When H2S on the clean Ti-terminated TiN(111) surface (coverage 1.08 per nm², intact) is calculated with rev-vdW-DF2 (remark: at best metastable, as a reacted form is lower in r2SCAN+rVV10), the shortest bond from adsorbate S to surface Ti is 2.45 Å.